Calculated properties

1. Zn2SSe [No. 156], -1% biaxial strain in the (0001) plane: DFT (PBE) strain energy per atom 2.184 meV atom⁻¹, half-trace of the in-plane stress tensor (compression negative) -1.362 GPa